W7Mo (P-4m2), -3% uniaxial strain along [110] by DFT (PBEsol) → mean density of states in a window of roughly ±0.2 eV centred on EF 0.346 states/eV per atom, elastic strain energy 14.70 meV/atom, uniaxial tensile stress (negative in compression) -9.924 GPa
AlNbRu6 (P4/mmm), +3.6% biaxial strain in the (001) plane by LDA+SOC → mean density of states in a window of roughly ±0.2 eV centred on EF 1.437 states/eV per atom
Pb2TiNbO6 (P4/mmm) by DFT (PBE) → mean density of states in a window of roughly ±0.2 eV centred on EF 0.258 states/eV per atom, spin polarization P close to the Fermi level 5.61 %
Sn2NbSe3Te3 (P3m1), on the lattice of Sn2VSe3Te3 by DFT (LDA) → mean density of states in a window of roughly ±0.2 eV centred on EF 0.579 states/eV per atom
CuI2 (P4/mmm) by PBE+D3(BJ) (remark: doubtful) → mean density of states in a window of roughly ±0.2 eV centred on EF 0.567 states/eV per atom, average vF 5.807 10⁵ m/s
TaMoS4 (P-6m2) by optB88-vdW → mean density of states in a window of roughly ±0.2 eV centred on EF 0.396 states/eV per atom
RuMoCN (P-6m2) by DFT (PBE) → mean density of states in a window of roughly ±0.2 eV centred on EF 0.689 states/eV per atom
ZrTaC2 (P4/mmm), -1.6% biaxial strain in the (001) plane by DFT (LDA) → mean density of states in a window of roughly ±0.2 eV centred on EF 0.280 states/eV per atom, average vF 7.495 10⁵ m/s